First-principles data

Experiment gives unstrained WO3 (P21/c) a smallest direct gap of 3.5 eV (direct optical gap, photoelectrochemical). At the DFT-r2SCAN level, monoclinic WO3 in P21/c (+1% uniaxial strain along [010]) (remark: doubtful: the cell isn't fully relaxed) shows a theoretical minimum vertical band gap of 1.966 eV.

According to DFT-PBEsol, Li3BiSe3S in Cm has a bulk modulus B of 25 GPa.

According to DFT-r2SCAN, Ta2Ti2CN3 in Pm (on the lattice of Ta2W2CN3) has a net magnetic moment μ of 0.29 μB/atom.

According to BEEF-vdW, TiLiB in #63 (remark: doubtful: it relaxed to a cell whose proportions differ from the given one's by over 8%) has a formation enthalpy of -0.35 eV atom⁻¹.

According to HISS, WMoIrPt in Pmmm has a near-Fermi-level density of states (DOS, window half-width ≈ 0.2 eV) of 0.357 states/eV per atom and a mean Fermi velocity ⟨vF⟩ of 6.907 10⁵ m/s.

At the DFT-r2SCAN level, Cd3Zn4Se7 in #160 (+1% biaxial strain parallel to (0001)) shows an atomic volume of 25.6 Å³ per atom.

According to DFT-r2SCAN, NaGeAs in #186 has an electron effective mass of 0.25 m_e.

In experiments on Cu3Al (phase not stated), the formation enthalpy is -16.8 kcal/mol (298 K). According to DFT (LDA), D03 Cu3Al has a formation enthalpy of -0.19 eV atom⁻¹.

According to rVV10, YBr2Cl in #1 has a theoretical VBM–CBM gap of 3.65 eV.

At the DFT-PBEsol level, AlSb3Nb4O16 in #1 (remark: doubtful: the cell isn't fully relaxed) shows an atomic volume of 13.4 Å³ per atom.

According to rVV10, TiW3S5Te3 in #156 has an elastic stiffness c33 of 58.72 GPa, an elastic stiffness c44 of 12.28 GPa and a ν_VRH of 0.267.

According to DFT-PBEsol, Ga2SeTe2 in #9 (-1.5% biaxial strain parallel to (010)) has an atomic volume of 28.3 Å³ per atom.